{"compound": "CoIn2", "system": "(101) film, about 8 Å thick, with Ni for the outermost Co", "method": "r2SCAN", "remark": "doubtful: the cells may be in different spin or electronic states, so their differences needn't come from the stated change", "work function Φ [eV]": 4.48}
{"compound": "Co5WSi4", "space_group": "P4/mmm", "method": "PBEsol", "density of states N(E) averaged over approximately EF ± 0.4 eV [states/eV per atom]": 0.678, "near-EF spin polarization [%]": -4.48, "maximum local spin moment [μB]": 0.510}